Calculated properties

We ran rev-vdW-DF2 on an adlayer of Cp on Si-terminated HfSi(210) (axes b < c < a) (2.14 nm² surface supercell) (remark: at best metastable in rev-vdW-DF2; a forced packing, past saturation; lies above a mixture of thinner and denser layers in rev-vdW-DF2) and found that its work function at a coverage of 4.2 per nm² is 4.33 eV and its mean Bader charge per adsorbate at 4.2 per nm² is -0.55 e. When a freestanding [111]-oriented nanowire, 0.6 nm in diameter, of cubic Mo<sub>3</sub>Al in Pm-3n, #223 (16-atom Al<sub>4</sub>Mo<sub>12</sub> repeat unit) is calculated with RPBE on rescaled r²SCAN geometries (remark: this method missed its lab check on elements' work functions), the workfunction ϕ is 3.72 eV. We ran r²SCAN+rVV10 on pseudomorphic Fe on Pt(110) (1 monolayer) (remark: the slab's magnetism may be an artefact) and found that its electronic work function (EWF) is 3.96 eV, its minimum first-layer–substrate Pt distance is 2.47 angstrom, its Bader charge per atom in the first layer is 0.75 e, its layer-resolved Hirshfeld spin moment per atom of the top layer, absolute value is 3.53 μB and its first moment of the top layer's d-projected DOS relative to E<sub>F</sub> is -2.03 eV. We ran rev-vdW-DF2 on CH<sub>2</sub>CHCHCH<sub>2</sub> adsorbed on Ru(10-15) (1.35 nm² surface supercell) and found that its work function at a coverage of 3.0 per nm² is 3.81 eV, its mean Bader charge per adsorbate at 3.0 per nm² is -0.53 e, its work function at a coverage of 3.7 per nm² is 3.91 eV, its mean Bader charge per adsorbate at 3.7 per nm² is -0.47 e, its work function at a coverage of 4.4 per nm² is 3.97 eV and its mean Bader charge per adsorbate at 4.4 per nm² is -0.46 e. When an inhibitor layer of imidazole (bound by imidazole → C3H3N2* + ½ H2) on bare (100) face of TiN (grafting density 0.6 molecules/nm², 1.78 nm² simulation cell) is calculated with r²SCAN+rVV10, the vacuum level relative to the Fermi level, E<sub>vac</sub> − E<sub>F</sub> is 3.33 eV. We ran rev-vdW-DF2 on Al-terminated Al<sub>3</sub>Ta(110) with an adlayer of CH<sub>3</sub>C (1.4 nm² surface supercell) (remark: the surface itself rearranges; at best metastable in rev-vdW-DF2; lies above a mixture of thinner and denser layers in rev-vdW-DF2) and found that its work function at a coverage of 9.3 per nm² is 3.46 eV. We ran r²SCAN+rVV10 on Zn on Mo(100) in pseudomorphic registry (3 atomic layers) (remark: the slab's magnetism may be an artefact) and found that its electronic work function (EWF) is 3.85 eV, its minimum first-layer–substrate Mo distance is 2.69 angstrom, its Bader charge per atom in the first layer is -0.10 e and its layer-resolved Hirshfeld spin moment per atom of the top layer, absolute value is 0.00 μB. When Cu on Ag(111) in pseudomorphic registry (1-monolayer film) is calculated with r²SCAN+rVV10, the electronic work function (EWF) is 4.44 eV, the minimum first-layer–substrate Ag distance is 2.64 angstrom, the Bader charge per atom in the first layer is 0.02 e, the layer-resolved Hirshfeld spin moment per atom of the top layer, absolute value is 0.00 μB and the first moment of the top layer's d-projected DOS relative to E<sub>F</sub> is -2.14 eV. When Ru adatom on free-standing graphene with a divacancy having 4 edge C atoms substituted by O (adsorption geometry, 70-atom sheet under periodic boundary conditions) is calculated with r²SCAN+rVV10, the work function of the atom-bearing side is 4.05 eV. When the Cl* adlayer on C54-TiSi<sub>2</sub>(131) (Si/Ti termination, a < b < c) (1.11 nm² surface supercell) is calculated with rev-vdW-DF2 (remark: the surface itself rearranges), the work function at a coverage of 6.3 per nm² is 5.58 eV, the mean Bader charge per adsorbate at 6.3 per nm² is -0.62 e, the work function at a coverage of 7.2 per nm² is 5.67 eV, the mean Bader charge per adsorbate at 7.2 per nm² is -0.62 e, the work function at a coverage of 10.9 per nm² is 5.76 eV and the mean Bader charge per adsorbate at 10.9 per nm² is -0.61 e. When H-covered W(110) at a coverage of 3.5 H atoms/nm², starting from the clean surface (surface unit cell of 0.85 nm²) is calculated with RPBE//r²SCAN+rVV10 (remark: r2SCAN+rVV10 missed its lab check on level shifts), the electronic work function is 4.57 eV and the ΔΦ relative to the unmodified surface is -0.08 eV. We ran RPBE on rescaled r²SCAN geometries on a free-standing 0.46 nm diameter [100] nanowire of Al3Ti in I4/mmm (D022 structure, 4 atoms per repeat, as Al3Ti) (remark: this method missed its lab check on elements' work functions) and found that its workfunction ϕ is 3.70 eV. We ran r²SCAN+rVV10 on Rh grown pseudomorphically on the clean TaC(100) surface (2 atomic layers) and found that its electronic work function (EWF) is 4.43 eV, its minimum first-layer–substrate C distance is 1.99 angstrom, its Bader charge per atom in the first layer is -0.14 e, its layer-resolved Hirshfeld spin moment per atom of the top layer, absolute value is 1.57 μB and its first moment of the top layer's d-projected DOS relative to E<sub>F</sub> is -1.77 eV. We ran rev-vdW-DF2 on C<sub>2</sub>H<sub>5</sub>-covered Al-terminated γ-TiAl(110) (1.37 nm² surface supercell) and found that its work function at a coverage of 0.7 per nm² is 4.38 eV and its mean Bader charge per adsorbate at 0.7 per nm² is -0.72 e. When H-covered Cu(110) at a coverage of 1.4 H atoms/nm², starting from the clean surface (surface unit cell of 0.72 nm²) is calculated with r²SCAN+rVV10 (remark: this method missed its lab check on level shifts), the electronic work function is 4.53 eV and the ΔΦ relative to the unmodified surface is -0.01 eV. When a layer of adsorbed Cl atoms on Si-terminated ZrSi<sub>2</sub>(021) (c < a < b setting) (0.92 nm² surface supercell) is calculated with rev-vdW-DF2 (remark: the surface itself rearranges; may be far too high, as forms that rebuild the surface were set aside), the work function at a coverage of 9.8 per nm² is 5.30 eV, the mean Bader charge per adsorbate at 9.8 per nm² is -0.70 e, the work function at a coverage of 10.9 per nm² is 4.88 eV and the mean Bader charge per adsorbate at 10.9 per nm² is -0.70 e. We ran RPBE//r²SCAN+rVV10 on O-covered Pt(111) at a coverage of 11.2 O atoms/nm², starting from the clean surface (surface unit cell of 0.80 nm²) (remark: a rebuilt layer, which a real surface needn't reach; r2SCAN+rVV10 missed its lab check on level shifts; r2SCAN+rVV10's magnetism here may be an artefact) and found that its electronic work function is 6.06 eV and its ΔΦ relative to the unmodified surface is 0.56 eV. We ran PBEsol on rescaled r²SCAN geometries on a freestanding 1.78 nm thick membrane with (111) surface orientation, made of cubic Ir in Fm-3m, #225 (8 atomic planes, ordered array of 7.8 F adatoms per nm² on the upper surface) (remark: this method missed its lab check on elements' work functions) and found that its average work function of the top and bottom surfaces is 6.46 eV. We ran RPBE on rescaled r²SCAN geometries on a freestanding [111]-oriented nanowire, 0.8 nm in diameter, of cubic Rh in Fm-3m, #225 (24 atoms per unit cell) (remark: this method missed its lab check on elements' work functions) and found that its workfunction ϕ is 4.20 eV. We ran PBEsol on rescaled r²SCAN geometries on a free-standing 1.08 nm thick (010) film of PtSi in Pnma (6 atomic layers) (remark: this method missed its lab check on elements' work functions) and found that its workfunction ϕ is 4.97 eV. We ran rev-vdW-DF2 on CH<sub>3</sub>O adlayer on the Al/Co-terminated CoAl(110) surface (0.91 nm² surface supercell) (remark: the surface itself rearranges; the program warned about an electronic state) and found that its work function at a coverage of 12.1 per nm² is 2.93 eV and its mean Bader charge per adsorbate at 12.1 per nm² is -0.84 e. When atomic chlorine adsorbed as a layer on Si-terminated Mo<sub>5</sub>Si<sub>3</sub>(110) (1.01 nm² surface supercell) is calculated with rev-vdW-DF2, the work function at a coverage of 9.0 per nm² is 5.78 eV, the mean Bader charge per adsorbate at 9.0 per nm² is -0.61 e, the work function at a coverage of 9.9 per nm² is 5.44 eV and the mean Bader charge per adsorbate at 9.9 per nm² is -0.61 e. We ran r2SCAN on a freestanding 0.46 nm thick membrane with (111) surface orientation, made of cubic Al in Fm-3m, #225 (2 ML thick) (remark: this method missed its lab check on elements' work functions) and found that its workfunction ϕ is 4.22 eV. We ran r²SCAN+rVV10 on pseudomorphic Re on bare TaC(100) (2 monolayers) and found that its electronic work function (EWF) is 4.51 eV, its minimum first-layer–substrate C distance is 2.07 angstrom, its Bader charge per atom in the first layer is 0.12 e, its layer-resolved Hirshfeld spin moment per atom of the top layer, absolute value is 0.00 μB and its first moment of the top layer's d-projected DOS relative to E<sub>F</sub> is -0.94 eV. We ran RPBE on rescaled r²SCAN geometries on a freestanding [111]-oriented nanowire, 1.31 nm in diameter, of cubic Ag in Fm-3m, #225 (55 atoms per unit cell) (remark: this method missed its lab check on elements' work functions) and found that its workfunction ϕ is 4.00 eV. When an atomic N adlayer on the Mo/Si-terminated (110) surface of tetragonal MoSi<sub>2</sub> (1.25 nm² surface supercell) is calculated with rev-vdW-DF2, the work function at a coverage of 0.8 per nm² is 4.57 eV, the mean Bader charge per adsorbate at 0.8 per nm² is -1.98 e, the work function at a coverage of 2.4 per nm² is 4.78 eV and the mean Bader charge per adsorbate at 2.4 per nm² is -1.97 e. When pseudomorphic Ir on Ru(0001) (1 monolayer) is calculated with r²SCAN+rVV10, the electronic work function (EWF) is 5.54 eV, the minimum first-layer–substrate Ru distance is 2.64 angstrom, the Bader charge per atom in the first layer is -0.18 e, the layer-resolved Hirshfeld spin moment per atom of the top layer, absolute value is 0.00 μB and the first moment of the top layer's d-projected DOS relative to E<sub>F</sub> is -2.36 eV. When a single Rh atom on free-standing graphene with a six-atom hole (one ring) (adsorption geometry, 66-atom sheet under periodic boundary conditions) is calculated with r²SCAN+rVV10, the work function of the atom-bearing side is 4.89 eV. When an overlayer of Ti atoms on TiSi(210) (Si termination, b < c < a) (0.97 nm² surface supercell) is calculated with rev-vdW-DF2 (remark: lies above a mixture of thinner and denser layers in rev-vdW-DF2), the work function at a coverage of 4.1 per nm² is 3.46 eV and the mean Bader charge per adsorbate at 4.1 per nm² is 0.43 e. We ran PBEsol on rescaled r²SCAN geometries on a freestanding 0.43 nm thick membrane with (110) surface orientation, made of cubic Al<sub>3</sub>Sc in Pm-3m, #221 (3 atomic planes, top and bottom surfaces terminated by aluminum) (remark: this method missed its lab check on elements' work functions) and found that its workfunction ϕ is 4.29 eV. When an adlayer of acac on Co/Si-terminated CoSi(100) (1.17 nm² cell, acac: acetylacetonate) is calculated with rev-vdW-DF2, the work function at a coverage of 0.9 per nm² is 4.27 eV, the mean Bader charge per adsorbate at 0.9 per nm² is -1.44 e, the work function at a coverage of 1.7 per nm² is 3.96 eV, the mean Bader charge per adsorbate at 1.7 per nm² is -1.46 e, the work function at a coverage of 2.6 per nm² is 3.50 eV and the mean Bader charge per adsorbate at 2.6 per nm² is -0.98 e. We ran RPBE//r²SCAN+rVV10 on NiSi(010) (Pnma, b < a and b < c) with 14.2 Cl atoms per nm² adsorbed on the clean surface (surface unit cell of 1.13 nm²) (remark: a rebuilt layer, which a real surface needn't reach; the starting surface has a lower form) and found that its electronic work function is 4.51 eV and its ΔΦ relative to the unmodified surface is -0.04 eV.